Computed values

Compound & Symmetry & System & Theory & Remark & Result \\
\hline
polar orthorhombic (Pca21) HfO2 with Al on 6.25% of the cation sites and Nb on 6.25% of the cation sites & - & clamped to the polar phase's (001) plane at +2% biaxial strain, in its own lowest orientation, one quasi-random Hf28Al2Nb2O64 cell & r2SCAN+rVV10 & not checked against measurements & shortest edge of the pseudocubic cell 4.933 Å; middle edge of the pseudocubic cell 5.079 Å; longest edge of the pseudocubic cell 5.339 Å \\
monoclinic zirconium dioxide & - & interstitial F complexed with a Cl-on-O substitution, charge -1, spin 1/2, on the O site with 3 Zr at a mean 2.09 Å, about C1 symmetry, nucleus: Zr with 7 O at 2.06 to 2.28 Å, 3.16 Å from the atom with the most spin & HSE06 & hardly checked against measurements for such a metal; much of the isotropic part may be the PAW potential's error; the isotropic part is numerically unsure by about 3 MHz; the orbital term is left out, and may be large; the isotropic part lacks core polarization & principal ⁹¹Zr hyperfine value (smallest in size) 14.4 MHz; principal ⁹¹Zr hyperfine value (middle in size) 26.8 MHz; principal ⁹¹Zr hyperfine value (largest in size) 32.3 MHz \\
pre-reaction complex of the gas-phase ligand exchange Ga(CH3)F2 + Al(CH3)3 → Ga(CH3)2F + Al(CH3)2F & - & singlet spin state & r2SCAN-D4//ωB97X-D3(BJ) & not checked against measurements & enthalpy at 298 K relative to the separated reactants -61.9 kJ/mol \\
BiSbTe3 & P2/m & Li-on-Bi substitution, ordered phase of the alloy & DD-RSH-CAM + a hydrogenic model with r2SCAN's band mass & an unsure finite-size correction; spin-orbit coupling matters here, and is left out; this method missed its lab check & transition level above valence band (0/-1) 0.00 eV; transition level below conduction band (0/-1) 0.47 eV; transition level above valence band (-1/-2) 0.00 eV; transition level below conduction band (-1/-2) 0.47 eV \\
C & Fd-3m & O on C's site next to S on C's site, in its lowest form at each charge & DD-r2SCAN & - & relaxation volume (charge +2, Fermi level at the valence band top) 10.2 Å³; relaxation volume (charge +2, Fermi level at the conduction band bottom) 11.9 Å³; slope of the formation energy with tensile biaxial strain in the (001) plane (charge +2, Fermi level at the valence band top) -531 meV/%; slope of the formation energy with tensile strain under uniaxial stress along [110] (charge +2, Fermi level at the valence band top, minimum over orientations) -361 meV/%; slope of the formation energy with tensile strain under uniaxial stress along [110] (charge +2, Fermi level at the valence band top, maximum over orientations) -164 meV/% \\
Mg solute diffusion in the bcc Mo lattice & - & - & PBEsol & the same calculation in r2SCAN missed its lab check & migration barrier of the pair of substitutional Mg and a vacancy on Mo sites 1.31 eV \\
the aqueous cleavage of the Ge-Ge bond of GeH-Ge at a corner of a ten-atom cage cut from germanium and capped with H, as on a (111) face (a cluster model of germanium) by water & - & 3 further explicit waters, in pure water, direct path with no adduct & PBE0-D3(BJ)/SMD//B3LYP-D4 & this method missed its lab check; rough, as its top isn't a saddle; ωB97M-V's barriers for Ge and SiGe are far above those from measured etch rates & Gibbs energy barrier at 25 °C (largest rise from the reactants or any minimum reached first) 168.7 kJ/mol; log10 of the Eyring rate per bond in s⁻¹ (25 °C, in pure water) -16.8 \\
silicon dangling bond with two O back-bonds and one Si back-bond near the SiO2/Si(001) interface (model no. 2) & - & 0.9 Å into the amorphous SiO2 from interface 1, total charge 0, reaction: Si-F + H2O → Si-OH + HF & RPBE & one path at one site in one model; the products have a lower arrangement; not checked against measurements & reverse barrier 0.96 eV; reaction energy (final less initial state) 0.57 eV \\
P vacancy near the interface of coherently strained In0.5Ga0.5P on GaAs(001) & - & distance into In0.5Ga0.5P from interface 1: 3.5 Å, first coordination shell of 2 Ga and 2 In & HSE06 & one site in one model; one charge is only metastable; includes a wider rearrangement of the stack; not converged with the cell's size; this method missed its lab check; includes rebonding & mass-weighted displacement ΔQ between the charge states (-1/-3) 15.3 amu^½ Å \\
Ru2Al3 & I4/mmm & silicon impurity atoms dissolved, chemical-potential range limited by precipitation of the pure elements or by vacancies forming spontaneously, without other compounds as competing phases & optB86b-vdW on r2SCAN geometries & the same calculation in r2SCAN missed its lab check & equilibrium activation energy of diffusion by Al vacancies, from its most stable site (Ru-rich) 2.92 eV; equilibrium activation energy of diffusion by Al vacancies, from its most stable site (Al-rich) 4.04 eV \\
reaction [Sb(C2H3O2)(OH)2(H2O)] + C2H4O2 ⇌ [Sb(C2H3O2)2(OH)(H2O)] + H2O in aqueous solution & - & ligand, in any protonation state: acetate & LC-ωPBE-D3(BJ)/SMD//B3LYP-D4 with no outer waters & not checked against measurements, and ωB97M-V/SMD's mean absolute error on binding constants is 9.3 log units & log10 of the equilibrium constant at 25 °C -2.1 \\
amorphous In-Ga-O with In:Ga = 1:2 & - & O atom (bonded to 2 In and 2 Ga; 2.72 Å from the defect) at an O vacancy holding two H (charge 0; as two H on metals; the missing O was bonded to 3 Ga; nearest metals Ga at 1.9 Å, Ga at 2.3 Å, Ga at 2.4 Å, Ga at 2.9 Å and Ga at 3.0 Å) & r2SCAN & not checked against measurements; a learned potential made the glass; with the core hole its sign may differ & initial-state O 1s binding-energy shift (relative to its element's mean in the defect-free film) -0.18 eV; initial-state O 1s binding-energy shift (relative to the same atom without the defect) -0.22 eV \\
InGaAs2 & - & Ga primary knock-on atom (PKA), CuAu-ordered zinc blende, PKA bonded to 4 As, 144-atom supercell, 0 K, recoil along [0.33 -1 -0.5], 25° from the nearest bond direction, impact parameter 1.0 Å to the As atom 2.3 Å ahead, single trajectory at E_PKA = 11.9 eV & RPBE on r2SCAN geometries & not checked against measurements & potential energy over the perfect crystal's (at the trajectory's highest frame) 8.66 eV \\
organosilicate glass (SiCOH) with one methyl group to each Si (modelled as Si22C22O33H66) & - & reaction Si-CH3 + HBr → Si-Br + CH4 of one molecule with one Si-CH3 bond, at one 1.84 Å bond picked as typical, with the attacked Si bonded to O at 1.63, O at 1.63, O at 1.63 and C at 1.84 Å, and the leaving C to 3 H and 1 Si at angles of 111°, 111° and 111° to the bond & rev-vdW-DF2 on r2SCAN+rVV10 geometries & barely checked against measurements; the glass is a bond-switching model; probably about 0.2 eV too low, to judge by coupled cluster on molecules & transition-state energy (relative to the free gas and the empty glass) 1.63 eV; activation barrier (from the molecule's lowest state beside the bond) 1.69 eV \\
O interstitial in amorphous In-Ga-O (In:Ga = 1:1) & - & site hosting a peroxide anion at net defect charge 0, cation–O distances 1.91 Å (Ga) and 2.38 Å (In) for one atom, 2.12 and 2.13 Å (both In) for the other, electron chemical potential at the CBM, ½O2 reference state & HISS & a learned potential made the glass; not checked against measurements, and a related check on crystals missed; a single hole may be bound too weakly; one site in one model & formation energy (charge -1) 0.45 eV \\
one Al adatom on Al(111) with substitutional Pd at x = 0.25 in the first atomic layer & - & - & transition-state theory on RPBE with r2SCAN+rVV10's prefactor & not checked against measurements; the added element's arrangement is assumed; the prefactor is assumed, and may be tenfold off & rate per path of exchange with a surface atom (25 °C) 1.4e+07 s⁻¹; rate per path of exchange with a surface atom (100 °C) 2e+08 s⁻¹; rate per path of exchange with a surface atom (250 °C) 4.1e+09 s⁻¹; rate per path of exchange with a surface atom (400 °C) 2.2e+10 s⁻¹ \\
cubic SrTiO3 & Pm-3m & K on Sr's site & r2SCAN with HSE06 band edges & the perfect host is probably unstable at 0 K; a further charge may be stable; this method missed its lab check & only stable charge -1 e \\
amorphous In-Ga-Zn oxide (In:Ga:Zn = 1:1:2) & - & Ga atom (bonded to 4 O; 3.27 Å from the defect) at an O vacancy holding two H (charge +2; as one H on metal and a hydroxyl; the missing O was bonded to 2 In and 2 Zn; nearest metals Zn at 1.9 Å, In at 2.2 Å, In at 2.5 Å, Zn at 2.6 Å and Ga at 3.3 Å) & r2SCAN & such values missed their lab check; a learned potential made the glass & quadrupole coupling C_Q of ⁷¹Ga 14.7 MHz; field-gradient asymmetry η 0.49 \\
amorphous In-Zn oxide (In:Zn = 1:2) & - & O atom (bonded to 2 In and 2 Zn; 3.23 Å from the defect) at an O vacancy holding two H (charge 0; as two H on metals; the missing O was bonded to 2 In and 2 Zn; nearest metals In at 2.1 Å, Zn at 2.2 Å, Zn at 2.4 Å, In at 2.8 Å and Zn at 3.0 Å) & r2SCAN & not checked against measurements; a learned potential made the glass; includes a lasting rearrangement of the glass; with the core hole its sign may differ & initial-state O 1s binding-energy shift (relative to its element's mean in the defect-free film) -0.07 eV; initial-state O 1s binding-energy shift (relative to the same atom without the defect) -0.20 eV \\
tungsten & Im-3m & kink in a step parallel to the [1-11] direction on the (110) facet, unreconstructed, from vicinal (13 11 -4) and (11 7 -2) surfaces, kink spacings 9.1 and 7.3 Å, terrace widths 9.3 and 8.7 Å, averaged over the two kink types & RPBE on rescaled PBEsol geometries & the same calculation in r2SCAN+rVV10 missed its lab check & kink formation energy 412 meV; mean distance between thermal kinks (estimated at 25 °C for independent kinks) 1.3e+06 nm; mean distance between thermal kinks (estimated at 200 °C for independent kinks) 3400 nm; mean distance between thermal kinks (estimated at 400 °C for independent kinks) 170 nm \\
cubic scandia & Ia-3 & interstitial H complexed with a Sc monovacancy, charge -2, C1 symmetry, local vibrational mode: the 2nd highest of 3, a bend or wag of H across its bond to O & HSE06 at r2SCAN's lattice & - & harmonic wavenumber 949 cm-1 \\
non-crystalline In–Ga–Zn oxide with [In]:[Ga]:[Zn] = 5:1:6 & - & In atom (bonded to 6 O; to 5 O without the defect; 3.72 Å from the defect) at an O vacancy (charge +2; the missing O was bonded to 4 Zn; nearest metals Zn at 2.5 Å, Zn at 2.6 Å, Zn at 2.6 Å, Zn at 2.9 Å and Zn at 3.0 Å) & LAK on r2SCAN geometries & such values missed their lab check, which had only other elements; a learned potential made the glass & quadrupole coupling C_Q of ¹¹⁵In 277 MHz \\
CH3CHI on Ru(0001) + 1.9 chd/nm² precoverage & - & 1.59 nm² cell, chd: 1,3-cyclohexadiene & RPBE//rev-vdW-DF2 & the same calculation in rev-vdW-DF2 missed its lab check on clean surfaces; an adsorbed state may be short-lived; the clean surface's cell may differ in width & change in adsorption energy from the clean surface (positive if weaker) 0.28 eV \\
BCl(NH2)2 + NH3 → B(NH2)3 + HCl (gas-phase protonolysis) & - & - & ωB97M-V//ωB97X-D3(BJ) & this method missed its lab check on activation energies & activation enthalpy at 298 K (from separated reactants, singlet path) 40.8 kJ/mol \\
FeCl2(10-14) & - & reaction Fe* + 2 Cl* + HI(g) → Fe vacancy + FeClI(g) + HCl(g) at a top Fe atom (originally bonded to 5 Cl), in-plane supercell area: 1.50 nm2 & HSE06-D3(BJ)//r2SCAN+rVV10 & r2SCAN+rVV10 missed its lab check on which materials etch; includes a rearrangement of the surface; the vacancy's form may be peculiar to r2SCAN+rVV10 & overall reaction energy per atom removed 3.39 eV \\
amorphous In-Zn-O with In:Zn = 2:1 & - & Zn atom (bonded to 3 O; to 4 O without the defect; 2.74 Å from the defect) at interstitial H (charge -1; as a hydroxyl; nearest metals Zn at 2.4 Å, Zn at 2.7 Å, Zn at 2.7 Å, In at 2.8 Å and In at 2.9 Å) & LAK on r2SCAN geometries & such values missed their lab check; a learned potential made the glass; it may ionize in a larger cell; metals trap two of the electrons, and in HSE06 such forms are almost never as stable as charge +1; includes a lasting rearrangement of the glass & quadrupole coupling C_Q of ⁶⁷Zn 12.5 MHz \\
tetragonal PTO & - & Fe-on-Pb substitution & DD-RSH-CAM & less sure for a partly filled d or f shell; this method missed its lab check & transition level above valence band (+1/0) 1.61 eV; transition level below conduction band (+1/0) 2.25 eV; transition level above valence band (0/-2) 2.99 eV; transition level below conduction band (0/-2) 0.87 eV \\
cluster of 4 Bi atoms on the bare TiC(100) surface & - & most favorable adsorption geometry found, cluster unreacted with the surface & r2SCAN+rVV10 & this method missed its lab check & binding energy per atom against isolated adatoms (positive if bound) 0.57 eV; energy to detach one atom as an isolated adatom 0.67 eV; binding energy per atom against free atoms (positive if bound) 2.84 eV; energy to split into adsorbed clusters of 2 and 2 atoms 0.11 eV \\
beta-silicon nitride & - & Ti-on-Si substitution complexed with a P-on-Si substitution, q = -2, point group C1 & RPBE at r2SCAN's lattice & - & bond length P-N (the shortest at the defect) 1.670 Å \\
ZrO2:(Al,H) in the polar Pca2₁ phase, 3.12% cation-site Al and 1.56% anion-site H & - & 0 GPa, one Zr31AlO63H quasirandom supercell, spatially uniform +P to −P switching, cross-plane oxygen motion through Pbcm & LDA & the same calculation in r2SCAN+rVV10 missed its lab check; real films switch at far lower fields & intrinsic coercive field from the path's steepest slope (forward) 14.1 MV/cm; intrinsic coercive field from the path's steepest slope (backward) 11.9 MV/cm \\
gas-phase dissociative ionization e⁻ + HfCl2(NEtMe) → HfCl(NEtMe)⁺ (rearranged) + Cl + 2 e⁻ & - & - & CCSD(T)//ωB97X-D3(BJ) & not checked against measurements & thermochemical threshold energy at 0 K 11.38 eV \\
H atom transfer from adsorbed CH3CCHCCH2 to the Al-terminated Ni2Al3(10-11) surface, leaving CH3CCHCCH* & - & - & harmonic transition-state theory on rev-vdW-DF2 & this method missed its lab check on barriers & log10 of the forward rate constant in s⁻¹ (200 °C) 2.4; log10 of the forward rate constant in s⁻¹ (300 °C) 4.4; log10 of the forward rate constant in s⁻¹ (400 °C) 5.8; log10 of the backward rate constant in s⁻¹ (300 °C, per site at unit coverages) 2.6 \\